Calculated properties

compound  case  functional  EB of occupied level 1 (numbered from the HOMO, degenerate levels grouped) [eV]
gaseous InCl(AsH3)  name: (arsine)chloroindium  G0W0@ωB97X-D3(BJ)//ωB97X-D3(BJ)  9.0